DFT results

Compound	Space group	Theory	Result
orthorhombic Sc<sub>3</sub>Ni<sub>2</sub>Si<sub>2</sub>	Pbcm, no. 57	DFT-r2SCAN	mean Bader basin volume V<sub>Bader</sub> of Sc 11.5 Å^3; mean Bader basin volume V<sub>Bader</sub> of Ni 17.4 Å^3; mean Bader basin volume V<sub>Bader</sub> of Si 21.8 Å^3
BaMg2PtZn	I4mm	DFT-r2SCAN	mean Bader basin volume V<sub>Bader</sub> of Ba 27.4 Å^3; mean Bader basin volume V<sub>Bader</sub> of Mg 9.3 Å^3; mean Bader basin volume V<sub>Bader</sub> of Pt 41.7 Å^3; mean Bader basin volume V<sub>Bader</sub> of Zn 33.6 Å^3
YSc15Zr4	P4/mmm	DFT-r2SCAN	mean Bader basin volume V<sub>Bader</sub> of Y 25.4 Å^3; mean Bader basin volume V<sub>Bader</sub> of Sc 19.4 Å^3; mean Bader basin volume V<sub>Bader</sub> of Zr 45.7 Å^3
tetragonal Pd<sub>4</sub>Au<sub>3</sub>Pb	I4/mmm, no. 139	DFT-r2SCAN	mean Bader basin volume V<sub>Bader</sub> of Pd 15.8 Å^3; mean Bader basin volume V<sub>Bader</sub> of Au 18.1 Å^3; mean Bader basin volume V<sub>Bader</sub> of Pb 17.6 Å^3
orthorhombic Ca<sub>2</sub>InBr<sub>5</sub>	Cmcm, no. 63	r²SCAN+rVV10	mean Bader basin volume V<sub>Bader</sub> of Ca 13.7 Å^3; mean Bader basin volume V<sub>Bader</sub> of In 33.7 Å^3; mean Bader basin volume V<sub>Bader</sub> of Br 39.9 Å^3
Li2IrPtCd2In2	P-4m2	DFT-r2SCAN	mean Bader basin volume V<sub>Bader</sub> of Li 3.5 Å^3; mean Bader basin volume V<sub>Bader</sub> of Ir 25.3 Å^3; mean Bader basin volume V<sub>Bader</sub> of Pt 25.4 Å^3; mean Bader basin volume V<sub>Bader</sub> of Cd 19.2 Å^3; mean Bader basin volume V<sub>Bader</sub> of In 20.1 Å^3
orthorhombic Ni<sub>5</sub>PdP<sub>2</sub>	Immm, no. 71	DFT-r2SCAN	mean Bader basin volume V<sub>Bader</sub> of Ni 10.4 Å^3; mean Bader basin volume V<sub>Bader</sub> of Pd 16.2 Å^3; mean Bader basin volume V<sub>Bader</sub> of P 12.4 Å^3
cubic CeNH	F-43m, no. 216	DFT-r2SCAN	mean Bader basin volume V<sub>Bader</sub> of Ce 17.0 Å^3; mean Bader basin volume V<sub>Bader</sub> of N 15.6 Å^3; mean Bader basin volume V<sub>Bader</sub> of H 7.3 Å^3
rhombohedral Sr<sub>6</sub>Os<sub>2</sub>ON<sub>6</sub>	R-3, no. 148	DFT-r2SCAN	mean Bader basin volume V<sub>Bader</sub> of Sr 18.3 Å^3; mean Bader basin volume V<sub>Bader</sub> of Os 22.5 Å^3; mean Bader basin volume V<sub>Bader</sub> of O 15.4 Å^3; mean Bader basin volume V<sub>Bader</sub> of N 16.9 Å^3
trigonal Ba<sub>3</sub>ScTe<sub>2</sub>O<sub>9</sub>	P-3m1, no. 164	DFT-r2SCAN	mean Bader basin volume V<sub>Bader</sub> of Ba 22.7 Å^3; mean Bader basin volume V<sub>Bader</sub> of Sc 8.4 Å^3; mean Bader basin volume V<sub>Bader</sub> of Te 11.9 Å^3; mean Bader basin volume V<sub>Bader</sub> of O 13.8 Å^3
orthorhombic LaY<sub>5</sub>Rh<sub>6</sub>	Immm, no. 71	DFT-r2SCAN	mean Bader basin volume V<sub>Bader</sub> of La 20.0 Å^3; mean Bader basin volume V<sub>Bader</sub> of Y 14.7 Å^3; mean Bader basin volume V<sub>Bader</sub> of Rh 25.3 Å^3
PtCuGa	C2/m	DFT-r2SCAN	mean Bader basin volume V<sub>Bader</sub> of Pt 18.7 Å^3; mean Bader basin volume V<sub>Bader</sub> of Cu 11.5 Å^3; mean Bader basin volume V<sub>Bader</sub> of Ga 11.7 Å^3
orthorhombic Y(TeO<sub>3</sub>)Br	Pnma, no. 62	DFT-r2SCAN	mean Bader basin volume V<sub>Bader</sub> of Y 13.0 Å^3; mean Bader basin volume V<sub>Bader</sub> of Te 20.7 Å^3; mean Bader basin volume V<sub>Bader</sub> of Br 38.6 Å^3; mean Bader basin volume V<sub>Bader</sub> of O 16.6 Å^3
Ba12Pt5As	C2/m	r²SCAN+rVV10	mean Bader basin volume V<sub>Bader</sub> of Ba 46.5 Å^3; mean Bader basin volume V<sub>Bader</sub> of Pt 44.1 Å^3; mean Bader basin volume V<sub>Bader</sub> of As 45.5 Å^3
hexagonal Zr<sub>5</sub>Sn<sub>3</sub>S	P6<sub>3</sub>/mcm, no. 193	DFT-r2SCAN	mean Bader basin volume V<sub>Bader</sub> of Zr 16.5 Å^3; mean Bader basin volume V<sub>Bader</sub> of Sn 29.3 Å^3; mean Bader basin volume V<sub>Bader</sub> of S 19.7 Å^3
monoclinic Rb₂Pa₂UTe₆	C2/m, no. 12	r²SCAN+rVV10	mean Bader basin volume V<sub>Bader</sub> of Rb 30.5 Å^3; mean Bader basin volume V<sub>Bader</sub> of Pa 24.0 Å^3; mean Bader basin volume V<sub>Bader</sub> of U 24.3 Å^3; mean Bader basin volume V<sub>Bader</sub> of Te 48.8 Å^3
Sc2W2C3	C2/m	DFT-r2SCAN	mean Bader basin volume V<sub>Bader</sub> of Sc 9.7 Å^3; mean Bader basin volume V<sub>Bader</sub> of W 16.8 Å^3; mean Bader basin volume V<sub>Bader</sub> of C 12.5 Å^3
monoclinic Sr<sub>2</sub>Ni<sub>2</sub>ZrS<sub>5</sub>	C2/m, no. 12	DFT-r2SCAN	mean Bader basin volume V<sub>Bader</sub> of Sr 18.0 Å^3; mean Bader basin volume V<sub>Bader</sub> of Ni 12.3 Å^3; mean Bader basin volume V<sub>Bader</sub> of Zr 12.8 Å^3; mean Bader basin volume V<sub>Bader</sub> of S 25.3 Å^3
monoclinic Na<sub>2</sub>SrCeTe<sub>4</sub>	P2/m, no. 10	r²SCAN+rVV10	mean Bader basin volume V<sub>Bader</sub> of Na 10.4 Å^3; mean Bader basin volume V<sub>Bader</sub> of Sr 20.0 Å^3; mean Bader basin volume V<sub>Bader</sub> of Ce 21.6 Å^3; mean Bader basin volume V<sub>Bader</sub> of Te 51.3 Å^3
monoclinic Ge<sub>2</sub>TeSe	Pm, no. 6	r²SCAN+rVV10	mean Bader basin volume V<sub>Bader</sub> of Ge 20.3 Å^3; mean Bader basin volume V<sub>Bader</sub> of Te 32.5 Å^3; mean Bader basin volume V<sub>Bader</sub> of Se 28.8 Å^3
MnFe3	P63/mmc	DFT-r2SCAN	mean Bader basin volume V<sub>Bader</sub> of Mn 11.5 Å^3; mean Bader basin volume V<sub>Bader</sub> of Fe 12.3 Å^3
monoclinic In<sub>3</sub>HfBr<sub>7</sub>	Cm, no. 8	r²SCAN+rVV10	mean Bader basin volume V<sub>Bader</sub> of In 31.3 Å^3; mean Bader basin volume V<sub>Bader</sub> of Hf 12.6 Å^3; mean Bader basin volume V<sub>Bader</sub> of Br 37.7 Å^3
orthorhombic Ca<sub>3</sub>Zn<sub>4</sub>Ge<sub>4</sub>	Immm, no. 71	DFT-r2SCAN	mean Bader basin volume V<sub>Bader</sub> of Ca 14.5 Å^3; mean Bader basin volume V<sub>Bader</sub> of Zn 18.6 Å^3; mean Bader basin volume V<sub>Bader</sub> of Ge 26.6 Å^3
monoclinic Pt<sub>3</sub>Cu<sub>4</sub>Au<sub>2</sub>	C2/m, no. 12	DFT-r2SCAN	mean Bader basin volume V<sub>Bader</sub> of Pt 17.2 Å^3; mean Bader basin volume V<sub>Bader</sub> of Cu 10.5 Å^3; mean Bader basin volume V<sub>Bader</sub> of Au 17.0 Å^3